First-principles data

According to r²SCAN, rhombohedral intermetallic LiAg3In [R-3m, rhombohedral] has a density of 8.36 g/cm³, an energy above competing phases of 46 meV/atom, a cohesive energy of 2.65 eV/atom and a states at Fermi level of 0.27 per eV per atom.
At the r²SCAN level, the monoclinic magnesium cadmium telluride Mg2CdTe3 (13-3) surface [Cc, monoclinic] shows a surface energy of 0.3 J/m².